DFT results

Formula, Symmetry, Case, Method, Remark, ΔE_sub [eV]
Nb2CrFe3, P63/mmc, "hafnium incorporated on the niobium sublattice (Hf_Nb), substitution level 1/12", DFT-r2SCAN, doubtful, -0.3
fluorite-type PtSn2, Fm-3m, "Sb substituting for Pt, 1 in 8", MACE-MPA-0 (machine-learned potential), -, 2.4
In2GaAl3Sb6, P1, "germanium incorporated on the aluminum sublattice (Ge_Al) (site 1 of 2), substitution level 1/9", r2SCAN+rVV10, doubtful, 1.4
Al7P2As3Sb2, R3m, "silicon incorporated on the phosphorus sublattice (Si_P) (site 2 of 2), substitution level 1/8", MACE-MPA-0 (machine-learned potential), -, 1.6
orthorhombic SrCuO2, -, "rubidium incorporated on the strontium sublattice (Rb_Sr), substitution level 1/8", BEEF-vdW, doubtful: it includes the strain energy of another functional's geometry, 3.4
C15 TiCr2, -, "lanthanum incorporated on the titanium sublattice (La_Ti), substitution level 1/8", DFT-r2SCAN, -, 3.8
MgAl2GeN4, Pm, "oxygen incorporated on the nitrogen sublattice (O_N) (next to 1 Al, 1 Ge and 2 Mg), substitution level 1/16", MACE-MPA-0 (machine-learned potential), -, -2.4
zircon-type gadolinium orthovanadate, -, "europium incorporated on the gadolinium sublattice (Eu_Gd), substitution level 1/6", DFT-r2SCAN, "doubtful: the run may have ended in a false, metastable or unconverged electronic or spin state", 1.8